Computed values

* hydroxylated α-cristobalite SiO2(101) (single silanols, 4.9 OH/nm²), band of the bend of OH bonded to Si (mixed with the Si-O stretch of OH bonded to Si; motion of the slab's own bonds; the 2nd highest in wavenumber of 3 such; one mode per cell) at the reacting site before the step Hf-O-H* + ZrCl4 → Hf-O-ZrCl3* + HCl (earlier: HfCl4 binds at O-H and loses Cl as HCl, then H2O replaces the grafted group's Cl with OH, releasing HCl (three times)), 1.6 nm² cell: r2SCAN+rVV10 share of the named motion in the band 66 %